crystal	symmetry	case	method	remark	result
4H-silicon carbide	P6_3mc, No. 186	Cd_Si, 4H phase, 1×10²⁰ defects/cm³ on Si h sites, +1 charge state, spin moment 3 μ_B each, excluding scattering by free carriers, isotropic average	PBEsol (partly with r²SCAN force constants) + T-matrix and Boltzmann transport	the same calculation in r2SCAN missed its lab check on dopants that give free carriers; leaves out scattering by the defect's spin or reorientation; from a small supercell, whose images affect the defect strongly; sensitive to a small gap between the defect's levels	lattice thermal conductivity at 300 K with defect scattering from the mass difference only 165 W/m-K
hydroxylated alpha-Al2O3 (0001) carrying 15.3 × 10¹⁴ bridging OH/cm²	-	band of the symmetric C-H stretch of CH3 bonded to Si (3 modes per cell) at the reacting site before the step O-SiMe3* + AlMe3 → O-AlMe2* + SiMe4 (earlier: SiMe3(NMe2) binds at O-H and loses NMe2 as HNMe2), slab model with a cell area of 1.4 nm²	DFT-PBEsol	not checked against measurements	surface-normal component of the infrared intensity per cell 1.8 km/mol
α-quartz SiO2(10-10) bearing 7.6 vicinal Si-OH per nm²	-	surface O atom (bonded to H, and to O of the adsorbate; accepting an H bond from O, donating an H bond to O; 0.5 Å above the adsorbate-free surface's top heavy atom) beside reacted atomic O (turned into HO2 (with OH from the slab, on Si)), at a coverage of 0.76/nm²	r²SCAN ΔSCF on r²SCAN+rVV10 geometries	its lab check passed, but had no case like this; other products may be lower; less sure, as electrons probably drifted into a level that the hole pulls down	O 1s binding energy (referenced to the vacuum level of the adsorbate-free surface, calibrated to one measured line) 539.79 eV; O 1s relative binding energy (substrate line set to zero) 1.68 eV; final-state component of the O 1s CLS (referenced to the substrate line) 0.09 eV
elementary step SiCl4* → SiCl3* + Cl* on NiSi(111) (Ni/Si termination, CH2CHCH2 precoverage 1.7 nm⁻²)	-	periodic surface cell of 1.16 square nanometres	harmonic transition-state theory on rev-vdW-DF2	this method missed its lab check on clean surfaces' barriers; DFT didn't follow the whole path; may be too fast, as any rise to the separated fragments isn't counted	base-10 logarithm of the forward reaction rate constant in s⁻¹ at 200 °C 7.7; base-10 logarithm of the forward reaction rate constant in s⁻¹ at 300 °C 8.5; base-10 logarithm of the forward reaction rate constant in s⁻¹ at 400 °C 9.1; log10 γ (reaction probability per gas-phase collision with the surface, no blocking by the layer, 300 °C) -3.5
GaN (gallium nitride)	-	F_i–Mg_Ga pair, charge 0, atom: Mg with 1 F at 1.86 Å, 4 N at 1.98 to 2.38 Å and 2 Ga at 2.71 Å, part of the defect	PBEsol ΔSCF on r²SCAN geometries	such values missed their lab check, which had only other elements; the frozen core may make Mg's shifts 10 to 20% too large	Mg 2p core-level shift with respect to Mg_Ga in the -1 charge state 0.81 eV
Si3Ge (P-4m2) with Mg on 2.08% of the Si sites (7.5×10²⁰ cm⁻³)	-	ordered alloy, periodic array of neutral dopants, site beside 2 Si and 2 Ge, at the undoped r2SCAN lattice, site symmetry mm2, no spin-orbit coupling	DFT-r2SCAN	not checked against measurements; its carriers are neither clearly free nor bound; the valence band edge is ill-defined	energy shift upon doping of the lowest component of the split valence band maximum -0.651 eV; spectral weight of the lowest sublevel of the split valence band edge 10 %; shift of the second-lowest VBM sublevel (doped − undoped) -0.586 eV; spectral weight (SW) of the second lowest of the levels split from the top of the valence band 11 %; shift upon doping of the third-lowest split VB-edge level 0.259 eV; spectral weight of the third-lowest VBM-derived level 76 %
GaP (gallium phosphide)	-	Re_Ga, total spin moment of 0 μB in the 0 charge state and 1 μB in the -1 charge state	DFT-r2SCAN	such barriers missed their lab check, and real ones can be far lower	Marcus barrier for electron capture in charge state 0 0.05 eV
free-standing (-111) slab of monoclinic (P21/c) ZrO2 with 6 cation layers	-	1 substitutional Ba (Zr site, central layers) and 1 V_O per 44 Å² supercell, clean slab	one-shot HSE06 on r²SCAN+rVV10 orbitals and geometries	not checked against measurements; the k-mesh can miss a band edge	higher of the two faces' vacuum levels minus the valence band edge energy 7.62 eV; ionisation energy on the lower-vacuum-level side 7.37 eV; electron affinity of the surface with the higher vacuum level 2.74 eV; lower-vacuum-level-side electron affinity 2.49 eV; calculated bandgap (counting any surface states) 4.88 eV
β-Si3N4	P63/m	Ag on Si's site, charge -1, spin 1, about Cs symmetry	DFT-HSE06	-	net unpaired spin on all silver atoms combined 0.63 electrons; net unpaired spin on all nitrogen atoms combined 1.31 electrons; net unpaired spin on all silicon atoms combined 0.06 electrons
a-In–Ga–Zn–O with cation ratio In:Ga:Zn = 1:3:2	-	O atom (bonded to 1 In, 2 Ga and 1 Zn; 3.31 Å from the defect) at an O vacancy (charge +2; the missing O was bonded to 2 In, 1 Ga and 1 Zn; nearest metals Zn at 2.2 Å, In at 2.3 Å, In at 2.3 Å, Ga at 2.9 Å and Ga at 3.2 Å)	DFT-r2SCAN	not checked against measurements; a learned potential made the glass; without the cell's charged background, about 0.2 eV higher per unit of positive charge; with the core hole its sign may differ	O 1s XPS binding energy shift (initial-state approximation) referenced to the mean of all O sites in the defect-free film 0.42 eV; defect-induced initial-state shift in the O 1s binding energy of the same atom 0.46 eV
amorphous gallium zinc oxide with an atomic Ga:Zn ratio of 2:1	-	O atom (bonded to 3 Ga; 3.72 Å from the defect) at interstitial H (charge +1; as a hydroxyl; nearest metals Ga at 2.4 Å, Zn at 2.5 Å, Ga at 2.6 Å, Ga at 3.0 Å and Ga at 3.1 Å)	DFT-r2SCAN	not checked against measurements; a learned potential made the glass; without the cell's charged background, about 0.2 eV higher per unit of positive charge; with the core hole its sign may differ	O 1s XPS binding energy shift (initial-state approximation) referenced to the mean of all O sites in the defect-free film 0.50 eV; defect-induced initial-state shift in the O 1s binding energy of the same atom 0.16 eV
bare GaAs(110)	-	band of the Ga-Cl stretch of Cl bonded to Ga (one mode per cell) at the reacting site after the step MoO2Cl2 → MoO2Cl* + Cl*, 1.4 nm² cell	rev-vdW-DF2	not checked against measurements; the product may have lower forms	surface-normal component of the infrared intensity per cell 5.7 km/mol